| Crystal | System | Method | Remark | Result |
|---|---|---|---|---|
| a-InGaZnO (In:Ga:Zn = 1:3:2) with one O atom replaced by F | charge -1, as a fluoride ion, with two electrons trapped near it, with F bonded to Ga at 2.00 Å, Zn at 2.19 Å, Zn at 2.20 Å, Zn at 2.37 Å | r²SCAN | a learned potential made the glass | wavenumber of the highest harmonic normal mode of the defect in a frozen host 348 cm^-1; Bader partial charge on that fluorine -0.81 e |
| a-Ga-Zn-O (Ga:Zn = 1:2) containing an O_i defect | charge -2, as an oxide ion, with O bonded to Ga at 1.84 Å, Zn at 1.87 Å, Zn at 1.97 Å | r²SCAN | a learned potential made the glass | wavenumber of the highest harmonic normal mode of the defect in a frozen host 620 cm^-1; Bader partial charge on that oxygen -1.25 e |
| a-In-Zn-O (In:Zn = 1:3) containing an O_i defect | charge -2, as an oxide ion, with O bonded to Zn at 2.08 Å, In at 2.11 Å, In at 2.12 Å, In at 2.17 Å | r²SCAN | a learned potential made the glass | wavenumber of the highest harmonic normal mode of the defect in a frozen host 546 cm^-1; Bader partial charge on that oxygen -1.29 e |
| F on O's site in amorphous In-Ga-Zn oxide (In:Ga:Zn = 4:1:1) | charge +1, as a fluoride ion, with F bonded to Ga at 2.14 Å, Zn at 2.30 Å, In at 2.37 Å, In at 2.46 Å | r²SCAN | a learned potential made the glass | wavenumber of the highest harmonic normal mode of the defect in a frozen host 300 cm^-1; Bader partial charge on that fluorine -0.82 e |